## Rb$_2$U$_3$IrO$_{12}$ in #166
r2SCAN results
electron density of states mass: 7.1 m_e
effective density of conduction states at 300 K: 4.8e+20 per cm³
distance to the next conduction band of its spin: 0.53 eV
hole mass: 2.2 m_e
hole density of states mass: 2.4 m_e
effective density of valence states at 300 K: 9.2e+19 per cm³